A free-standing 0.62 nm thick (110) film of CoSi [P213] (12 atomic layers, both faces Si-terminated and cut 0.58 Å above the next Co/Si layer, with 3.7 O atoms/nm² adsorbed in an ordered layer on the top face) was studied in r²SCAN (remark: magnetic here, unlike the bulk, perhaps spuriously), where its relaxed interlayer distance between layers 1 and 2 from the top equals 0.576 Å, its relaxed interlayer distance between layers 2 and 3 from the top equals 0.639 Å and its relaxed interlayer distance between layers 3 and 4 from the top equals 0.243 Å. A suspended (110)-oriented film, 3.11 nm in thickness, of copper dialuminide [I4/mcm, no. 140] (29 atomic layers, Al termination on both faces, as-cut d_12 = 1.35 Å to the subsurface Al layer, ordered H overlayer on the top face, coverage 4.9 atoms nm⁻²) was studied in r²SCAN, where its relaxed interlayer distance between layers 1 and 2 from the top equals 1.403 Å, its relaxed interlayer distance between layers 2 and 3 from the top equals 0.691 Å and its relaxed interlayer distance between layers 3 and 4 from the top equals 0.813 Å. Within r²SCAN, a suspended (110)-oriented film, 1.14 nm in thickness, of copper [Fm3̄m, no. 225] (9-atomic-layer slab, ordered H adsorption on the top side at a coverage of 5.5 × 10¹⁴ atoms/cm²) is found to have a relaxed interlayer distance between layers 1 and 2 from the top of 1.226 Å, a relaxed interlayer distance between layers 2 and 3 from the top of 1.278 Å and a relaxed interlayer distance between layers 3 and 4 from the top of 1.273 Å.